DFT-PBEsol predicts that tetragonal GaNbPd(110) surface (space group I4mm) (12.3 Å thick) has an E_vac − EF of 4.3 eV.
DFT-PBEsol gives orthorhombic S₃SeSnV (space group Ima2) a net spin moment of 0.1 μ_B/atom.
DFT-r2SCAN predicts that neutral Ru_Al (8-fold site) in tetragonal Al₃Fe₂Ru (space group P4/mmm) (24-site supercell) has a DOS within ~0.4 eV of EF of 0.612 states/eV per atom, a spin polarization P close to the Fermi level of -47.51 %, a total magnetization of the cell of 18.83 μB and a highest spin magnetic moment among all atomic sites of 2.372 μB.
DFT-PBEsol predicts that orthorhombic B₃CV₃(001) surface (space group Cmcm) (5.9 Å thick) has an E_vac − EF of 4.7 eV.
PBEsol+DMFT gives FeIr2Pd (space group R-3m) a largest screened d-shell local moment in the paramagnetic phase of 1.538 μB, a largest unscreened (instantaneous) d-shell local moment of 2.261 μB and a m*/m_band of 2.182.
DFT-PBEsol predicts that tetragonal Ir₄NiW₅(110) surface (space group P4/mmm) (7.7 Å thick) has an E_vac − EF of 4.9 eV.
r²SCAN+rVV10 predicts that a sheet of Ge2Sb2Se5 (space group P-3m1) (2 layers) has an E_vac − E_CBM of 4.6 eV.
r²SCAN+D3(BJ)-ATM+SOC predicts that Cu3Au-type Ir₃Nb has a DOS within ~0.4 eV of EF of 0.394 states/eV per atom.
r²SCAN+rVV10 predicts that monoclinic CoHf₂Sn(100) surface (space group P2₁/m) (10.9 Å thick) has an E_vac − EF of 4.4 eV.
HISS gives triclinic Nb₅PdSe₈ (space group P1) (close dopant pair) a DOS within ~0.4 eV of EF of 0.291 states/eV per atom.
rVV10 gives an isolated sheet of monoclinic GaInSe₃ (space group C2/m) (1-layer) an ionisation energy of 6.2 eV.
DFT-HSE06 gives BaSrB2F10 (space group Imm2) a theoretical energy gap of 9.1 eV.
DFT-r2SCAN predicts that the (010) surface of InAl2P2As (space group Cm) (8.0 Å film) has a theoretical energy gap of 1.7 eV.
DFT-HSE06 gives tetragonal FeSc₄Zn₃ (space group P4/mmm) a theoretical energy gap of 0.0 eV.
PBEsol+SOC predicts that the (010) surface of PuNiC2 (space group Amm2) (6.8 Å film) has an E_vac − EF of 3.9 eV.
PBEsol+DMFT gives cubic FeGaMnMo (space group F4̄3m) a largest screened d-shell local moment in the paramagnetic phase of 0.149 μB, a largest unscreened (instantaneous) d-shell local moment of 1.900 μB and a m*/m_band of 1.280.
PET-OMAD-S (machine-learned potential) gives Ag2ZnSi2 (space group C2/m) an incompressibility of 93 GPa.
DFT-PBEsol gives tetragonal Ge₃Ti₄V(100) surface (space group I4/mcm) (9.9 Å thick) a net spin moment of 0.2 μ_B/atom.
HISS gives orthorhombic BiCoCuIn(010) surface (space group Pmc2₁) (11.0 Å thick) a theoretical energy gap of 0.0 eV.
r²SCAN+rVV10 predicts that Mo_Ge in cubic CoFe₂Ge (space group F4̄3m) (substitution level 1/8) has a DOS within ~0.4 eV of EF of 0.574 states/eV per atom, a spin polarization P close to the Fermi level of -32.57 % and a highest spin magnetic moment among all atomic sites of 2.951 μB.
DFT-PBEsol gives tetragonal Pb₃S₂Se₂Sn (space group P4/mmm) a single-crystal elastic constant C44 of 16.53 GPa, an isotropic Poisson ratio (VRH) of 0.276, a longitudinal wave speed cL in a polycrystal of 3.590 km s⁻¹, a transverse elastic wave velocity in the polycrystal of 1.996 km s⁻¹ and a Debye temperature from elastic constants of 221.8 K.
DFT-r2SCAN gives In_Sn in triclinic BaCrF₈Sn₂ (space group P1̄) (substitution level 1/6) a total magnetization of the cell of 11 μB and a highest spin magnetic moment among all atomic sites of 3.130 μB.
DFT (LDA) gives an isolated sheet of monoclinic niobium oxide dibromide (space group C2) (N = 2 layers) an ionisation energy of 5.8 eV.
r²SCAN+rVV10 predicts that the (110) surface of RuNi3Al4 (space group P4/mmm) (6.2 Å film) has a surface formation energy of 2.1 J m⁻².